First-principles data

- gas-phase adduct of AlH(CH3)2 with H2O2 preceding protonolysis to Al(CH3)2(OOH) and H2, singlet: ωB97X-D3(BJ) ΔS with respect to the free reactants at 298 K and 1 bar -162.9 J/(mol K), Hirshfeld group charge Q of the atoms originating from the first reactant -0.18 e
- the reactant complex of the gas-phase oxidative addition Ni(CO)3 + CH3OH → NiH(CH3O)(CO)3, singlet: ωB97X-D3(BJ) ΔS with respect to the free reactants at 298 K and 1 bar -132.1 J/(mol K), Hirshfeld group charge Q of the atoms originating from the first reactant -0.17 e
- the reactant complex of the gas-phase reaction Si(CH3)3(NHSi(CH3)3) + Si(O)(OSiH3)2 → Si(CH3)3(NHSi(OSiH3)2(OSi(CH3)3)), singlet; second reactant: a molecular model of a silanone, which is an Si=O; surface modeled: silica: ωB97X-D3(BJ) ΔS with respect to the free reactants at 298 K and 1 bar -215.4 J/(mol K), Hirshfeld group charge Q of the atoms originating from the first reactant 0.41 e
- the product complex of the gas-phase silylation HfCl4 + SiH2Cl2 → Hf(SiHCl2)Cl3 + HCl, singlet: ωB97X-D3(BJ) ΔS with respect to the free reactants at 298 K and 1 bar -143.3 J/(mol K), hafnium–chlorine interatomic distance for the additional bond joining the reactants 2.71 Å, order of the additional hafnium-chlorine bond between the two reacting species from Mayer analysis 0.38, Hirshfeld group charge Q of the atoms originating from the first reactant -0.08 e
- post-reactive complex for GaF3 + AlH(CH3)2 → GaHF2 + Al(CH3)2F (ligand exchange, gas phase), singlet: ωB97X-D3(BJ) ΔS with respect to the free reactants at 298 K and 1 bar -171.6 J/(mol K), fluorine–aluminum interatomic distance for the additional bond joining the reactants 1.84 Å, order of the additional fluorine-aluminum bond between the two reacting species from Mayer analysis 0.56, Hirshfeld group charge Q of the atoms originating from the first reactant -0.09 e
- the product complex of the gas-phase ligand exchange Rh(C2H4)2(acac) + Al(CH3)3 → Rh(C2H4)2(CH3) + Al(acac)(CH3)2, singlet; acac: acetylacetonate: ωB97X-D3(BJ) ΔS with respect to the free reactants at 298 K and 1 bar -189.6 J/(mol K), rhodium–aluminum interatomic distance for the additional bond joining the reactants 2.73 Å, order of the additional rhodium-aluminum bond between the two reacting species from Mayer analysis 0.15, rhodium–carbon interatomic distance for the additional bond joining the reactants 2.55 Å, order of the additional rhodium-carbon bond between the two reacting species from Mayer analysis 0.21, Hirshfeld group charge Q of the atoms originating from the first reactant 0.07 e
- exit-channel complex of the gas-phase NH3 + SiF(OSiH3)3 → HF + Si(NH2)(OSiH3)3 reaction, singlet; second reactant: a molecular model of a fluoride; surface modeled: silica: ωB97X-D3(BJ) ΔS with respect to the free reactants at 298 K and 1 bar -138.7 J/(mol K), Hirshfeld group charge Q of the atoms originating from the first reactant 0.15 e
- the reactant complex of the gas-phase abstraction Ru(EtCp)(dmpd) + CH3 → Ru(cyclo[C(CHCH3)CHCHCHCH])(dmpd) + CH4, doublet; dmpd: 2,4-dimethylpentadienyl: ωB97X-D3(BJ) ΔS with respect to the free reactants at 298 K and 1 bar -107.7 J/(mol K), Hirshfeld group charge Q of the atoms originating from the first reactant 0.01 e, fragment spin population of reactant 1 0.02